pair of neutral Sr and Pb atoms in vacuum, different orbitals for different spins, lowest state found
functional: scalar-relativistic r²SCAN
net unpaired electron count at an internuclear distance of 0.9 Å: 0.00
net unpaired electron count at an internuclear distance of 1 Å: 0.00
net unpaired electron count at an internuclear distance of 1.1 Å: 0.00
net unpaired electron count at an internuclear distance of 1.2 Å: 0.00
net unpaired electron count at an internuclear distance of 1.3 Å: 0.00
net unpaired electron count at an internuclear distance of 1.4 Å: 0.00

pair of neutral I and Ba atoms in vacuum, different orbitals for different spins, lowest state found
functional: scalar-relativistic LDA
remark: unlike r2SCAN's
net unpaired electron count at an internuclear distance of 1.3 Å: 1

pair of neutral He and Ti atoms in vacuum, different orbitals for different spins, lowest state found
functional: scalar-relativistic MP2
remark: unlike r2SCAN's
net unpaired electron count at an internuclear distance of 1.4 Å: 2
net unpaired electron count at an internuclear distance of 1.5 Å: 2
net unpaired electron count at an internuclear distance of 2 Å: 2
net unpaired electron count at an internuclear distance of 2.2 Å: 2
net unpaired electron count at an internuclear distance of 2.4 Å: 2

pair of neutral He and O atoms in vacuum, different orbitals for different spins, lowest state found
functional: scalar-relativistic Hartree-Fock
remark: unlike r2SCAN's
net unpaired electron count at an internuclear distance of 1.2 Å: 2